Computed values

unsaturated bond on a Si atom bonded to three O atoms, close to the interface of SiO2 on Si0.75Ge0.25(110) strained to match Si, 4.3 Å into the amorphous SiO2 from interface 2, total charge 0, reaction: Si-H + HCl → Si-Cl + H2 by HSE (remark: one path at one site in one model; an end point may not be fully relaxed; not checked against measurements) → E_TS − E_FS 2.54 eV
Si(111) whose top-layer Si atoms each carry one H, etch step (*Si)SiF3 + HF(g) + HF(g) → *SiH + HF(g) + SiF4(g) (HF breaking the last Si-Si back bond, with a second HF as the proton's relay; once the site has reacted with 2 HF), 1.15 nm² surface cell by RPBE//r2SCAN+rVV10 (remark: r2SCAN+rVV10 missed its lab check on barriers; the relay never takes the proton) → E_a,rev (from the adsorbed products) 3.50 eV
hollow-site C adatom dangling bond backed by three Si near the SiO2/4H-SiC interface on the polar faces (model 3), 0.5 Å into the amorphous SiO2 from interface 1, the Si face, (0001), of 4H-SiC against SiO2, total charge 0, reaction: C• + H2 → C-H + H by LC-ωPBE (remark: one path at one site in one model; the products have a lower arrangement; the same calculation in HSE06 missed its lab check) → E_TS − E_FS 0.61 eV
Si0.5Ge0.5(100)(2×1) with two H per dimer (one on each atom), etch step (*Si)GeF3 + HF(g) + H2O(g) → *SiH + GeF4(g) + H2O(g) (HF breaking the last Ge-Si back bond, with H2O as the proton's relay; once the site has reacted with 2 HF), Ge center with bond distances of 1.73, 1.75 and 1.75 Å to F and 2.39 Å to Si before reaction, 2.39 Å bond cleaved, 1.22 nm² simulation cell by HSE06-D3(BJ)//r2SCAN+rVV10 with a ωB97M-V cluster correction (remark: r2SCAN+rVV10 missed its lab check on barriers; a lower path may exist; may include the relief of strain in an etched pit; one random arrangement of the alloy) → reverse barrier height measured from the adsorbed product state 2.44 eV